DFT results

Ba1 Fe1 La1 O6 Sn1 [#7], antiferromagnetic order between adjacent (001) planes by PBEsol -> magnetic moment 0.00 μB/atom
Ag1 Ni4 Pt5 [#123] by EAM (force field) -> volume 13.2 Å³/atom